DFT results

Compound	System	Method	Remark	Activation energy of diffusion [eV]
excess fluorine atom in a-TaN	mean over cells, without zero-point energy	r²SCAN	not checked against measurements; a most stable site has a host atom moved to another place, and a lower one may have been missed; an unconverged hop may be higher; leaves out a cell with no converged saddle; for H in metallic glasses such barriers are mostly above the measured ones; a learned potential made the glass	3.09
an extra Ar atom in amorphous WSi2	mean over cells, without zero-point energy	r²SCAN	not checked against measurements; a site's energy may be too low, if the glass itself settled; a cell of the glass isn't fully settled; the settled glass's own saddles weren't calculated, which makes the barrier unsure; a most stable site has a host atom moved to another place, and a lower one may have been missed; the chain of hops may not join up in DFT; for H in metallic glasses such barriers are mostly above the measured ones; a learned potential made the glass	4.79